Formula	Symmetry	Functional	Result
Sr2Zn2Sb2O	No. 194	DFT (r2SCAN)	298 K rms displacement ⟨u_c²⟩^(1/2) of oxygen atoms 0.088 angstrom; √⟨u_⊥c²⟩ of O at 298 K 0.113 angstrom
YSc(BO3)2	No. 148	DFT (r2SCAN)	298 K rms displacement ⟨u_c²⟩^(1/2) of yttrium atoms 0.069 angstrom; √⟨u_⊥c²⟩ of Y at 298 K 0.077 angstrom; 298 K rms displacement ⟨u_c²⟩^(1/2) of scandium atoms 0.070 angstrom; √⟨u_⊥c²⟩ of Sc at 298 K 0.068 angstrom; 298 K rms displacement ⟨u_c²⟩^(1/2) of boron atoms 0.079 angstrom; √⟨u_⊥c²⟩ of B at 298 K 0.069 angstrom
barium magnesium tetrafluoride	No. 36	DFT (r2SCAN)	root-mean-square displacement of fluorine atoms along a at 298 K 0.110 angstrom; rms displacement u_rms of F along [010] at T = 298 K 0.125 angstrom; 298 K rms displacement ⟨u_c²⟩^(1/2) of fluorine atoms 0.114 angstrom
BiGa2Se4 (bismuth gallium selenide)	No. 126	r²SCAN+rVV10	298 K rms displacement ⟨u_c²⟩^(1/2) of bismuth atoms 0.111 angstrom; √⟨u_⊥c²⟩ of Bi at 298 K 0.117 angstrom; 298 K rms displacement ⟨u_c²⟩^(1/2) of gallium atoms 0.090 angstrom; √⟨u_⊥c²⟩ of Ga at 298 K 0.121 angstrom; 298 K rms displacement ⟨u_c²⟩^(1/2) of selenium atoms 0.107 angstrom; √⟨u_⊥c²⟩ of Se at 298 K 0.113 angstrom
BaLaAgS3	Pnma	r²SCAN+rVV10	root-mean-square displacement of silver atoms along a at 298 K 0.107 angstrom; rms displacement u_rms of Ag along [010] at T = 298 K 0.115 angstrom; 298 K rms displacement ⟨u_c²⟩^(1/2) of silver atoms 0.121 angstrom; root-mean-square displacement of barium atoms along a at 298 K 0.140 angstrom; rms displacement u_rms of Ba along [010] at T = 298 K 0.091 angstrom; 298 K rms displacement ⟨u_c²⟩^(1/2) of barium atoms 0.098 angstrom
Er3NiAl3Ge2	P-62m	DFT (r2SCAN)	298 K rms displacement ⟨u_c²⟩^(1/2) of erbium atoms 0.070 angstrom; √⟨u_⊥c²⟩ of Er at 298 K 0.072 angstrom; 298 K rms displacement ⟨u_c²⟩^(1/2) of nickel atoms 0.073 angstrom; √⟨u_⊥c²⟩ of Ni at 298 K 0.087 angstrom; 298 K rms displacement ⟨u_c²⟩^(1/2) of aluminum atoms 0.081 angstrom; √⟨u_⊥c²⟩ of Al at 298 K 0.080 angstrom
SrCuCr2O8	P-1	DFT (r2SCAN)	root-mean-square displacement of chromium atoms along a at 298 K 0.084 angstrom; rms displacement u_rms of Cr along [010] at T = 298 K 0.080 angstrom; 298 K rms displacement ⟨u_c²⟩^(1/2) of chromium atoms 0.089 angstrom; root-mean-square displacement of oxygen atoms along a at 298 K 0.111 angstrom; rms displacement u_rms of O along [010] at T = 298 K 0.108 angstrom; 298 K rms displacement ⟨u_c²⟩^(1/2) of oxygen atoms 0.120 angstrom
Ac2(CN2)S2	C2/m	DFT (r2SCAN)	root-mean-square displacement of actinium atoms along a at 298 K 0.083 angstrom; rms displacement u_rms of Ac along [010] at T = 298 K 0.086 angstrom; 298 K rms displacement ⟨u_c²⟩^(1/2) of actinium atoms 0.089 angstrom; root-mean-square displacement of carbon atoms along a at 298 K 0.082 angstrom; rms displacement u_rms of C along [010] at T = 298 K 0.099 angstrom; 298 K rms displacement ⟨u_c²⟩^(1/2) of carbon atoms 0.092 angstrom
copper zinc silicon selenide	No. 121	DFT (r2SCAN)	298 K rms displacement ⟨u_c²⟩^(1/2) of selenium atoms 0.093 angstrom; √⟨u_⊥c²⟩ of Se at 298 K 0.095 angstrom
monoclinic lanthanum scandium borate	No. 15	DFT (r2SCAN)	root-mean-square displacement of lanthanum atoms along a at 298 K 0.088 angstrom; rms displacement u_rms of La along [010] at T = 298 K 0.085 angstrom; 298 K rms displacement ⟨u_c²⟩^(1/2) of lanthanum atoms 0.087 angstrom; root-mean-square displacement of scandium atoms along a at 298 K 0.071 angstrom; rms displacement u_rms of Sc along [010] at T = 298 K 0.068 angstrom; 298 K rms displacement ⟨u_c²⟩^(1/2) of scandium atoms 0.072 angstrom
Ba2Ca2P2O	No. 139	r²SCAN+rVV10	298 K rms displacement ⟨u_c²⟩^(1/2) of barium atoms 0.093 angstrom; √⟨u_⊥c²⟩ of Ba at 298 K 0.104 angstrom; 298 K rms displacement ⟨u_c²⟩^(1/2) of calcium atoms 0.107 angstrom; √⟨u_⊥c²⟩ of Ca at 298 K 0.091 angstrom; 298 K rms displacement ⟨u_c²⟩^(1/2) of phosphorus atoms 0.093 angstrom; √⟨u_⊥c²⟩ of P at 298 K 0.094 angstrom
La3CoGaS7 (lanthanum cobalt gallium sulfide)	No. 173	DFT (r2SCAN)	298 K rms displacement ⟨u_c²⟩^(1/2) of sulfur atoms 0.100 angstrom; √⟨u_⊥c²⟩ of S at 298 K 0.096 angstrom
Cu2IrO5 (copper iridium oxide)	No. 15	DFT (r2SCAN)	root-mean-square displacement of oxygen atoms along a at 298 K 0.085 angstrom; rms displacement u_rms of O along [010] at T = 298 K 0.079 angstrom; 298 K rms displacement ⟨u_c²⟩^(1/2) of oxygen atoms 0.082 angstrom
CaVF4	I41md	r²SCAN+U	298 K rms displacement ⟨u_c²⟩^(1/2) of calcium atoms 0.085 angstrom; √⟨u_⊥c²⟩ of Ca at 298 K 0.106 angstrom; 298 K rms displacement ⟨u_c²⟩^(1/2) of vanadium atoms 0.077 angstrom; √⟨u_⊥c²⟩ of V at 298 K 0.089 angstrom; 298 K rms displacement ⟨u_c²⟩^(1/2) of fluorine atoms 0.101 angstrom; √⟨u_⊥c²⟩ of F at 298 K 0.133 angstrom
Ba2CaAg2S4 (barium calcium silver sulfide)	No. 12	r²SCAN+rVV10	root-mean-square displacement of calcium atoms along a at 298 K 0.109 angstrom; rms displacement u_rms of Ca along [010] at T = 298 K 0.097 angstrom; 298 K rms displacement ⟨u_c²⟩^(1/2) of calcium atoms 0.091 angstrom; root-mean-square displacement of sulfur atoms along a at 298 K 0.101 angstrom; rms displacement u_rms of S along [010] at T = 298 K 0.099 angstrom; 298 K rms displacement ⟨u_c²⟩^(1/2) of sulfur atoms 0.099 angstrom
NZP-type KHf2(PO4)3	-	DFT (r2SCAN)	298 K rms displacement ⟨u_c²⟩^(1/2) of potassium atoms 0.089 angstrom; √⟨u_⊥c²⟩ of K at 298 K 0.233 angstrom; 298 K rms displacement ⟨u_c²⟩^(1/2) of hafnium atoms 0.060 angstrom; √⟨u_⊥c²⟩ of Hf at 298 K 0.066 angstrom; 298 K rms displacement ⟨u_c²⟩^(1/2) of phosphorus atoms 0.073 angstrom; √⟨u_⊥c²⟩ of P at 298 K 0.071 angstrom